Calculated properties

cadmium telluride (CdTe), Cd-on-Te antisite defect, charge 0, atom: Cd with 4 Cd at 2.83 to 2.90 Å, part of the defect by r²SCAN => ground-state q_Bader(Cd) 0.06 e, Δq_Bader(Cd) relative to the pristine bulk -0.54 e